Simulation summary

## polar orthorhombic (Pca21) Hf₀.₅Zr₀.₅O₂ with Ho on 18.8% of the cation sites and compensating vacancies on 4.69% of the O sites, no applied stress, one SQS realization with cell contents Hf₁₃Zr₁₃Ho₆O₆₁
r2SCAN meta-GGA results
remark: not checked against measurements; the polar phase is strongly distorted; a more distorted form of the stress-free polar phase is lower
bulk modulus (Voigt–Reuss–Hill average): 190 GPa
isotropic aggregate shear modulus, (G_V + G_R)/2: 78 GPa

## polar o-HfO₂ co-doped on the cation sublattice with Mg (3.12%) and Mo (3.12%), no applied stress, one SQS realization with cell contents Hf₃₀MgMoO₆₄
HSE06 hybrid DFT results
remark: not checked against measurements
bulk modulus (Voigt–Reuss–Hill average): 189 GPa
isotropic aggregate shear modulus, (G_V + G_R)/2: 109 GPa

## polar o-Hf₀.₅Zr₀.₅O₂ co-doped on the cation sublattice with Ba (3.12%) and W (3.12%), no applied stress, one SQS realization with cell contents Hf₁₅Zr₁₅BaWO₆₄
r2SCAN meta-GGA results
remark: not checked against measurements
bulk modulus (Voigt–Reuss–Hill average): 170 GPa
isotropic aggregate shear modulus, (G_V + G_R)/2: 97 GPa